compound  system  method  remark  result
SiH3N(CH3)2* → N(CH3)2* + SiH3* on the (100) face of CoSi, Co/Si-terminated, with 1.9 Cp nm⁻² preadsorbed  1.56 nm² surface supercell  optB88-vdW//rev-vdW-DF2  the same calculation in rev-vdW-DF2 missed its lab check on clean surfaces' barriers; it may split as it lands  reaction barrier measured from the adsorbed reactant 1.09 eV
decomposition of surface-bound CH2NH2 to surface-bound CH2 and NH2 on aluminum-terminated NiAl(100)  -  r2SCAN+rVV10//rev-vdW-DF2  the same calculation in rev-vdW-DF2 missed its lab check  reaction barrier measured from the adsorbed reactant 1.42 eV
elementary step H2O* → OH* + H* at the Al/Ru-terminated (110) surface of RuAl  -  optB88-vdW//rev-vdW-DF2  the same calculation in rev-vdW-DF2 missed its lab check  reaction barrier measured from the adsorbed reactant 0.55 eV; transition-state energy relative to the gas-phase reactant 0.02 eV
reaction MoCp2Cl2* → MoCpCl2* + (Cp)* on Mo(110) precovered with 14.3 Al per nm²  1.75 nm² surface supercell  rev-vdW-DF2  this method missed its lab check on clean surfaces' barriers; only an estimate, as no saddle converged  reaction barrier measured from the adsorbed reactant 1.07 eV; transition-state energy relative to the gas-phase reactant -0.49 eV
dissociation of adsorbed cyclo[C(CH)CCCHCH(O)] into cyclo[C(CH)CCCCH(O)]* and H* on Ir(100)  -  r2SCAN+rVV10//rev-vdW-DF2  the same calculation in rev-vdW-DF2 missed its lab check  reaction barrier measured from the adsorbed reactant 0.93 eV
decomposition of Al(CH3)2Cl* to Al(CH3)Cl* + CH3* on Br-covered Al/Sc-terminated Al3Sc(111) at 7.7 Br/nm²  1.16 nm² surface supercell  optB88-vdW//rev-vdW-DF2  the same calculation in rev-vdW-DF2 missed its lab check on clean surfaces' barriers  reaction barrier measured from the adsorbed reactant 1.96 eV; transition-state energy relative to the gas-phase reactant 1.33 eV
surface decomposition of CH3C(CH3)NH* to CH3C(CH3)N* + H* on the Al termination of Ni2Al3(10-11)  -  r2SCAN+rVV10//rev-vdW-DF2  the same calculation in rev-vdW-DF2 missed its lab check; the surface itself rearranges  reaction barrier measured from the adsorbed reactant 1.64 eV; transition-state energy relative to the gas-phase reactant -0.76 eV
decomposition of adsorbed SiH3Cl to adsorbed SiH3 and adsorbed Cl on silicon-terminated C54 TiSi2(111) with 5.9 preadsorbed iodine atoms per square nanometer  1.36 nm² surface supercell  RPBE//rev-vdW-DF2  the layer has a lower arrangement that the search missed; the surface itself rearranges; the path may rise further; only an estimate, as no saddle converged; the reactant is unbound in this method, so this means little  reaction barrier measured from the adsorbed reactant 1.12 eV
the reaction SiCH3* → CH3* + Si* on Ni/Si-terminated NiSi(010) (axes b < a < c)  -  optB88-vdW//rev-vdW-DF2  the same calculation in rev-vdW-DF2 missed its lab check  reaction barrier measured from the adsorbed reactant 0.92 eV
elementary step CH3C(CH2)(CH3)NH2* + * → CH3C(CH)(CH3)NH2* + H* on W(110)  -  r2SCAN+rVV10//rev-vdW-DF2  the same calculation in rev-vdW-DF2 missed its lab check  reaction barrier measured from the adsorbed reactant 0.46 eV
elementary step SiCl2I* → SiClI* + Cl* at the Co/Si-terminated (110) surface of CoSi2  -  r2SCAN+rVV10//rev-vdW-DF2  the same calculation in rev-vdW-DF2 missed its lab check  reaction barrier measured from the adsorbed reactant 0.50 eV
elementary step cyclo[C(CH2)CHCHCHCH]* → cyclo[C(CH)CHCHCHCH]* + H* on the Hf/N-terminated HfN(100) surface  -  RPBE//rev-vdW-DF2  -  reaction barrier measured from the adsorbed reactant 1.81 eV; transition-state energy relative to the gas-phase reactant -0.19 eV
the reaction Al(CH3)2BrCl* → Al(CH3)BrCl* + CH3* on Al-terminated D023-ZrAl3(110)  -  RPBE//rev-vdW-DF2  -  reaction barrier measured from the adsorbed reactant 1.27 eV
MoBr2(ads) → MoBr(ads) + Br(ads) on hexagonal MoSi2(10-11) (Si termination)  -  RPBE//rev-vdW-DF2  -  reaction barrier measured from the adsorbed reactant 0.32 eV
reaction CH3CH2OH* → CH2CH2OH* + H* on Rh(111) precovered with 1.3 hfac per nm²  1.57 nm² cell, hfac: hexafluoroacetylacetonate  r2SCAN+rVV10//rev-vdW-DF2  the same calculation in rev-vdW-DF2 missed its lab check on clean surfaces' barriers; the slab's lower magnetic state isn't used  reaction barrier measured from the adsorbed reactant 0.65 eV; reverse activation barrier from the separately adsorbed products 0.64 eV
dissociation of SiCl4* into SiCl3* and Cl* on the Si-terminated (112) surface of tetragonal WSi2 precovered with 4.8 Cl atoms/nm²  1.24 nm² surface supercell  r2SCAN+rVV10//rev-vdW-DF2  the same calculation in rev-vdW-DF2 missed its lab check on clean surfaces' barriers; the barrier may be too high, as the path starts above the reactants' lowest state; the surface itself rearranges; the layer rearranges into a higher form than its reference, and a lower one may exist  reaction barrier measured from the adsorbed reactant 1.86 eV; transition-state energy relative to the gas-phase reactant 1.57 eV
elementary step CH3OH* ⟶ CH3O* + H* on a Ru(10-15) surface precovered with 2,4-dimethylpentadienyl (C7H11) at 1.2 nm⁻²  1.69 nm² cell, dmpd: 2,4-dimethylpentadienyl  r2SCAN+rVV10//rev-vdW-DF2  the same calculation in rev-vdW-DF2 missed its lab check on clean surfaces' barriers  reaction barrier measured from the adsorbed reactant 0.47 eV; reverse activation barrier from the separately adsorbed products 1.31 eV
reaction Cu(CF2C(O)CHC(CF3)O)(cod)* → Cu(CF2C(O)CHC(CF3)O)* + cod* on Al/Cu-terminated η2-CuAl(001) (axes b < c < a)  cod: 1,5-cyclooctadiene  optB88-vdW//rev-vdW-DF2  the same calculation in rev-vdW-DF2 missed its lab check; only an estimate, as no saddle converged  reaction barrier measured from the adsorbed reactant 0.94 eV
the reaction Ta((CH3)3CN)(N(CH3)2)(NH3)* → Ta((CH3)3CN)(N(CH3)2)(NH2)* + H* on N-terminated ε-TaN(10-11)  -  r2SCAN+rVV10//rev-vdW-DF2  the same calculation in rev-vdW-DF2 missed its lab check  reaction barrier measured from the adsorbed reactant 0.52 eV
the reaction AlH3(N(CH3)3)* → AlH3* + N(CH3)3* on Al-terminated θ-CuAl2(001) precovered with 1.1 iPr-amd per nm²  1.83 nm² cell, iPr-amd: N,N'-diisopropylacetamidinate  RPBE//rev-vdW-DF2  -  reaction barrier measured from the adsorbed reactant 0.92 eV; transition-state energy relative to the gas-phase reactant 0.50 eV
the reaction MoOCl4* → MoCl4* + O* on Si-terminated Mo3Si(110) precovered with 5.9 CH3 per nm²  1.35 nm² cell  r2SCAN+rVV10//rev-vdW-DF2  the same calculation in rev-vdW-DF2 missed its lab check on clean surfaces' barriers; the layer rearranges into a higher form than its reference, and a lower one may exist  reaction barrier measured from the adsorbed reactant 0.56 eV; transition-state energy relative to the gas-phase reactant -2.18 eV; transition-state destabilization relative to the clean surface, both energies referenced to the gas (positive = less stable) 1.05 eV
reaction Al(CH3)2Cl* → Al(CH3)Cl* + CH3* on Al-terminated γ-TiAl(110) precovered with 17.5 F per nm²  1.37 nm² surface supercell  optB88-vdW//rev-vdW-DF2  the same calculation in rev-vdW-DF2 missed its lab check on clean surfaces' barriers; the surface itself rearranges; the layer has a lower arrangement that the search missed; the barrier may be too high, as the path starts above the reactants' lowest state; the search may have missed a lower arrangement of the layer; may include a further rebuilding of the surface; DFT didn't follow the whole path  reaction barrier measured from the adsorbed reactant 1.29 eV
the reaction SiHCl3* → SiHCl2* + Cl* on Si-terminated MnP-type RhSi(011) (axes b < a < c) precovered with 3.8 CH2CHCH2 per nm²  1.58 nm² cell  RPBE//rev-vdW-DF2  the layer has a lower arrangement that the search missed; the layer rearranges into a higher form than its reference, and a lower one may exist; the saddle is mainly another motion than the bond's breaking; further bonds break past the saddle  reaction barrier measured from the adsorbed reactant 0.93 eV
elementary step CH3CHO* + * → CH3CO* + H* on Pt(111)  -  optB88-vdW//rev-vdW-DF2  the same calculation in rev-vdW-DF2 missed its lab check  reaction barrier measured from the adsorbed reactant 0.13 eV; transition-state energy relative to the gas-phase reactant -0.44 eV
SiH2Br* → SiHBr* + H* on the Sc/Si-terminated ScSi(010) surface (lattice constants c < a < b)  -  optB88-vdW//rev-vdW-DF2  the same calculation in rev-vdW-DF2 missed its lab check; a bond is so stretched that an adsorbate may be little more than its pieces; the saddle has no imaginary mode on a rigid slab; the top lies below the separated reactants or products  reaction barrier measured from the adsorbed reactant 0.63 eV
SiHN(CH3)2(a) → N(CH3)2(a) + SiH(a), Ti5Si3(0001), Si/Ti termination  -  rev-vdW-DF2  this method missed its lab check; the program warned about an electronic state  reaction barrier measured from the adsorbed reactant 0.99 eV
the reaction SiH3Cl* → SiH3* + Cl* on Si-terminated NbSi2(10-12) precovered with 7.8 CH3O per nm²  1.53 nm² cell  r2SCAN+rVV10//rev-vdW-DF2  the same calculation in rev-vdW-DF2 missed its lab check on clean surfaces' barriers; the surface itself rearranges; an adsorbed state may be short-lived; it may split as it lands; the saddle has no imaginary mode on a rigid slab; the layer rearranges into a higher form than its reference, and a lower one may exist; the barrier may be too low, as DFT didn't follow the whole path  reaction barrier measured from the adsorbed reactant 1.88 eV
MoP(PF3)4* dissociation to MoP(PF3)3* + PF3* on β-Mo2N(001) (Mo/N termination)  -  rev-vdW-DF2  this method missed its lab check; a pose with a barely broken bond is lower; the barrier may be too low, as DFT didn't follow the whole path; an earlier saddle may be higher  reaction barrier measured from the adsorbed reactant 0.13 eV
reaction [CH3][N]1[SiH]2[N]([CH3])[C]12[CH3]* → cyclo[C(CH3)N(CH3)SiHN(CH3)]* on Ni(111)  -  RPBE//rev-vdW-DF2  it probably has a faster way to split; further bonds break past the saddle; the top lies below the separated reactants or products  reaction barrier measured from the adsorbed reactant 1.02 eV; transition-state energy relative to the gas-phase reactant -1.43 eV
reaction AlH3(N(CH3)3)* → AlH2(N(CH3)3)* + H* on Al/Co-terminated CoAl(110) precovered with 14.3 Al per nm²  0.91 nm² surface supercell  rev-vdW-DF2  this method missed its lab check on clean surfaces' barriers; the barrier may be too high, as the path starts above the reactants' lowest state  reaction barrier measured from the adsorbed reactant 0.47 eV; transition-state energy relative to the gas-phase reactant -1.25 eV; transition-state destabilization relative to the clean surface, both energies referenced to the gas (positive = less stable) 2.15 eV
Al(CH3)2Cl* → Al(CH3)Cl* + CH3* on CH2CHCH2-precovered (3.0 nm⁻²) Al/Rh-terminated RhAl(110)  1.01 nm² surface supercell  RPBE//rev-vdW-DF2  the barrier may be too high, as the path starts above the reactants' lowest state  reaction barrier measured from the adsorbed reactant 0.65 eV; transition-state energy relative to the gas-phase reactant 0.70 eV; transition-state destabilization relative to the clean surface, both energies referenced to the gas (positive = less stable) 1.24 eV